According to PBE, ZrGeO4 in Cmmm, orthorhombic has a length of lattice vector a of 6.602 Å, a b lattice parameter of 6.750 Å, a lattice parameter c of 3.086 Å, a ρ of 5.503 g/cc, a ⟨d_NN⟩ of 1.963 Å and a shortest interatomic contact of 1.917 Å. According to PBEsol, a (001)-oriented surface of tetragonal rutile VO2 (film 6.8 angstroms in thickness) has a workfunction of 4.48 eV. When VO2 (P21/c) is measured, the work function is 4.81 eV.